First-principles data

ωB97X-D3(BJ) gives gaseous Te(tBu)Cl⁻ (doublet, anion of: (tert-butyl)chlorotellurium) a zero point energy (ZPE) of 3.329 eV.

ωB97X-D3(BJ) gives gaseous BMe3(PMe3)⁺ (doublet, cation of: trimethyl(trimethylphosphine)boron) a zero point energy (ZPE) of 6.224 eV.

ωB97X-D3(BJ) gives gaseous MnCp(CO)2(OH2)⁺ (doublet, cation of: aquadicarbonyl(cyclopentadienyl)manganese) a zero point energy (ZPE) of 3.481 eV.

ωB97X-D3(BJ) gives gaseous TiF4(CO)⁻ (doublet, in loosely held pieces, anion of: carbonyltetrafluorotitanium) a zero point energy (ZPE) of 0.361 eV, a lowest vibrational frequency in the harmonic approximation of 19 cm⁻¹ and a highest harmonic frequency of 2227 cm⁻¹.

ωB97X-D3(BJ) predicts that gaseous Hf(SiCl3)(NMe2)3 (name: tris(dimethylamido)(trichlorosilyl)hafnium) has a zero point energy (ZPE) of 6.880 eV.

ωB97X-D3(BJ) gives gaseous Pd(OH)(Me-amd) (name: (N,N'-dimethylacetamidinato)(hydroxo)palladium) a zero point energy (ZPE) of 3.955 eV.

ωB97X-D3(BJ) predicts that gaseous NbF4(OiPr)⁻ (doublet, anion of: tetrafluoro(isopropoxo)niobium) has a zero point energy (ZPE) of 2.884 eV.

ωB97X-D3(BJ) gives gaseous PtMe3(NH2)⁻ (doublet, anion of: amidotrimethylplatinum) a zero point energy (ZPE) of 3.589 eV.

ωB97X-D3(BJ) predicts that gaseous LaCl3(py)⁻ (doublet, anion of: trichloro(pyridine)lanthanum) has a zero point energy (ZPE) of 2.439 eV.

ωB97X-D3(BJ) gives gaseous VH(vinyl)3⁺ (triplet, rearranged, cation of: hydridotrivinylvanadium) a zero point energy (ZPE) of 3.811 eV.

ωB97X-D3(BJ) predicts that gaseous FeCpEt(CO)2 (name: dicarbonyl(cyclopentadienyl)(ethyl)iron) has a zero point energy (ZPE) of 4.631 eV.

ωB97X-D3(BJ) predicts that gaseous V(SiMe3)Cl3⁻ (triplet, anion of: trichloro(trimethylsilyl)vanadium) has a zero point energy (ZPE) of 3.126 eV.